At the r²SCAN+rVV10 level, the (100) surface of ThS (Fm-3m) shows a surface energy γ of 1.17 J/m².